Simulation summary

Task: estimate the r2SCAN meta-GGA result for sulfur impurity at the CSL Σ5 (210)[001] symmetric tilt boundary in fcc iridium (solute on the Ir site 0.9 Å away from the interface plane, boundary area of 0.83 nm² per solute atom) (remark: this method missed its lab check; the solute relaxes over 1 Å off that site).
Answer: segregation energy relative to a substitutional site in bulk Ir (negative = favorable segregation) -2.00 eV

Task: estimate the r2SCAN meta-GGA result for fluorine at the coincidence-lattice interface of iridium (111) with the (0001) face of β-phase Si3N4 (ground-state interstitial site, one solute per 1.60 nm² of interface, 25:3 surface-cell match, rotation angle 30°, Si3N4 under 3.2% and 3.2% in-plane strain) (remark: not checked against measurements; an idealized interface, with no sites tried inside the Si3N4).
Answer: segregation energy relative to a substitutional site in bulk Ir (negative = favorable segregation) -4.21 eV

Task: estimate the r2SCAN meta-GGA result for Co at the coincidence interface of Ir(111) with O-terminated α-quartz SiO2(0001) (substituting for Ir 0.7 Å from the interface plane, one solute atom per 0.83 nm², matched at 13:4 surface cells, rotated by 13.9°, SiO2 strained by -0.4% and -0.4%) (remark: not checked against measurements; an idealized interface, with no sites tried inside the SiO2; the partner has distorted).
Answer: segregation energy relative to a substitutional site in bulk Ir (negative = favorable segregation) -0.72 eV

Task: estimate the DFT (PBEsol) result for O segregant at the Ti-terminated Ir(111)/TiN(111) coincidence interface (areal solute density 1/1.02 nm⁻², commensurate 16:13 surface cells, θ = 13.9°, ε(TiN) = 0.8%, 0.8%) (remark: not checked against measurements; an idealized interface, with no sites tried inside the TiN).
Answer: segregation energy at the most stable site, relative to a substitutional site in bulk Ir (negative = favorable segregation) -3.25 eV

Task: estimate the r2SCAN meta-GGA result for O at the coincidence interface of Ir(111) with Ta-terminated WC-type TaN(0001) (one solute atom per 1.02 nm², matched at 16:13 surface cells, rotated by 13.9°, TaN strained by 2.7% and 2.7%) (remark: not checked against measurements; an idealized interface, with no sites tried inside the TaN).
Answer: segregation energy at the most stable site, relative to a substitutional site in bulk Ir (negative = favorable segregation) -4.53 eV

Q: What does r2SCAN meta-GGA give for F at the Ir(111)‖3C-SiC(111) coincidence interface, SiC being Si-terminated (ground-state interstitial site, one solute per 0.77 nm² of interface, 4:3 surface-cell match, rotation angle 30°, SiC under 1.9% and 1.9% in-plane strain) (remark: not checked against measurements; an idealized interface, with no sites tried inside the SiC)?
A: The segregation energy relative to a substitutional site in bulk Ir (negative = favorable segregation) is -1.33 eV.